{"compound": "rock-salt LaS", "space_group": "Fm-3m", "method": "PBE", "DOS within ~0.2 eV of EF [states/eV per atom]": 0.588, "average Fermi velocity [10⁵ m/s]": 6.774}
{"compound": "CsCl-type AuMg", "system": "4 GPa", "method": "LDA", "DOS within ~0.2 eV of EF [states/eV per atom]": 0.264, "average Fermi velocity [10⁵ m/s]": 13.13}
{"compound": "thulium nickel arsenide TmNiAs", "space_group": "F-43m", "system": "at the lattice parameters of TmNiSb", "method": "PBEsol", "DOS within ~0.2 eV of EF [states/eV per atom]": 3.292, "average Fermi velocity [10⁵ m/s]": 0.566, "DOS spin polarization near EF [%]": -89.22, "maximum atom-resolved spin moment [μ_B]": 1.486}
{"compound": "ZrHfSiGe", "space_group": "Pmmm", "method": "TPSS", "DOS within ~0.2 eV of EF [states/eV per atom]": 0.408, "average Fermi velocity [10⁵ m/s]": 4.394}
{"compound": "AlAg intermetallic", "space_group": "C2/m", "method": "optB88-vdW", "DOS within ~0.2 eV of EF [states/eV per atom]": 0.372, "average Fermi velocity [10⁵ m/s]": 9.550}
{"compound": "rock-salt NbC", "space_group": "Fm-3m", "method": "PBEsol", "DOS within ~0.2 eV of EF [states/eV per atom]": 0.363, "average Fermi velocity [10⁵ m/s]": 8.169, "G_Hill [GPa]": 215.6, "Young's modulus (Voigt–Reuss–Hill average) [GPa]": 528.1, "elastic constant C11 [GPa]": 712.5, "elastic constant C12 [GPa]": 123.4, "experimental value": "shear modulus 167 GPa (average shear modulus), Young's modulus 580 GPa, C11 620 GPa (rock salt, single crystal), C12 200 GPa (rock salt, single crystal)"}
{"compound": "mercury lead oxide HgPbO3", "space_group": "R32", "method": "r²SCAN+D3(BJ)", "remark": "doubtful", "DOS within ~0.2 eV of EF [states/eV per atom]": 0.092}
{"compound": "europium selenide EuSe", "space_group": "Fm-3m", "system": "at the lattice parameters of EuS", "method": "PBEsol", "remark": "doubtful", "DOS within ~0.2 eV of EF [states/eV per atom]": 0.767, "DOS spin polarization near EF [%]": 79.79}
{"compound": "potassium tantalum chloride K2TaCl6", "space_group": "Fm-3m", "method": "SCAN", "DOS within ~0.2 eV of EF [states/eV per atom]": 0.715}
{"compound": "rocksalt CTi", "space_group": "Fm-3m", "method": "r²SCAN", "DOS within ~0.2 eV of EF [states/eV per atom]": 0.129}
{"compound": "SiIn", "space_group": "I-4m2", "method": "optB86b-vdW", "DOS within ~0.2 eV of EF [states/eV per atom]": 0.488, "average Fermi velocity [10⁵ m/s]": 10.23}
{"compound": "titanium nickel silicide Ti3NiSi4", "space_group": "Pm", "method": "LDA", "DOS within ~0.2 eV of EF [states/eV per atom]": 0.486}
{"compound": "zirconium niobium nitride Zr2Nb3N5", "space_group": "R-3m", "system": "at the lattice parameters of Ru2Nb3N5", "method": "PBE", "DOS within ~0.2 eV of EF [states/eV per atom]": 0.393}
{"compound": "CuZn intermetallic", "space_group": "P4/mmm", "method": "PBE+D3(BJ)", "DOS within ~0.2 eV of EF [states/eV per atom]": 0.250, "average Fermi velocity [10⁵ m/s]": 13.32}
{"compound": "NiAs-type MoN", "space_group": "P63/mmc", "system": "-2.25% biaxial strain in the (11-20) plane, other dimensions held", "method": "PBE", "DOS within ~0.2 eV of EF [states/eV per atom]": 0.444, "average Fermi velocity [10⁵ m/s]": 7.144, "energy difference ΔE with respect to the unstrained lattice [meV atom⁻¹]": 30.07, "average in-plane normal stress (+ tensile, − compressive) [GPa]": -22.13}
{"compound": "Ag2PdPbO4", "space_group": "I-4m2", "system": "at 3 GPa", "method": "PBEsol", "DOS within ~0.2 eV of EF [states/eV per atom]": 0.433}
{"compound": "lead zinc bismuth chloride PbZnBiCl", "space_group": "P-6m2", "system": "at the lattice parameters of PbZnBiBr", "method": "LDA", "DOS within ~0.2 eV of EF [states/eV per atom]": 0.293}
{"compound": "GeMnSe3", "space_group": "R3", "method": "r²SCAN", "remark": "not the ground state", "DOS within ~0.2 eV of EF [states/eV per atom]": 0.646, "maximum atom-resolved spin moment [μ_B]": 3.771}
{"compound": "vanadium platinum selenide VPt2Se6", "space_group": "C2/m", "system": "-4.5% equibiaxial strain in (001), other strain components zero", "method": "PBE+rVV10L", "DOS within ~0.2 eV of EF [states/eV per atom]": 0.445, "DOS spin polarization near EF [%]": 65.03, "maximum atom-resolved spin moment [μ_B]": 1.347}
{"compound": "HfSeTe", "system": "two-dimensional crystal, +1.2% in-plane biaxial strain", "method": "PBEsol", "DOS within ~0.2 eV of EF [states/eV per atom]": 0.198, "energy difference ΔE with respect to the unstrained lattice [meV atom⁻¹]": 1.705, "mean in-plane 2D stress (positive = tensile) [N/m]": 0.714}
{"compound": "EuPdCdCu intermetallic", "space_group": "F-43m", "method": "PBEsol", "DOS within ~0.2 eV of EF [states/eV per atom]": 1.263, "average Fermi velocity [10⁵ m/s]": 2.446, "DOS spin polarization near EF [%]": 70.28, "maximum atom-resolved spin moment [μ_B]": 6.441}
{"compound": "Ni5Pd3 intermetallic", "space_group": "I4/mmm", "system": "biaxial ε∥ = -0.5%, (001) plane", "method": "PBEsol", "DOS within ~0.2 eV of EF [states/eV per atom]": 1.683, "DOS spin polarization near EF [%]": -78.81, "maximum atom-resolved spin moment [μ_B]": 0.814}
{"compound": "Ag2In intermetallic", "space_group": "P63/mmc", "method": "revPBE", "DOS within ~0.2 eV of EF [states/eV per atom]": 0.277}
{"compound": "IrRh intermetallic", "space_group": "Pmmm", "method": "PBE", "DOS within ~0.2 eV of EF [states/eV per atom]": 1.167}